{"formula": "wurtzite GaN", "case": "iron-sulfur pair (Fe_Ga–S_N), charge 0, spin 2, about Cs symmetry, nucleus: Ga with 4 N at 1.95 to 1.96 Å, 4.76 Å from the atom with the most spin", "xc": "HSE06", "remark": "the isotropic part lacks core polarization", "gallium-69 hyperfine parameter along the principal axis of weakest coupling [MHz]": 8.58, "⁶⁹Ga A-tensor eigenvalue of intermediate magnitude [MHz]": 8.58, "⁶⁹Ga principal hyperfine coupling constant (largest in magnitude) [MHz]": 11.0}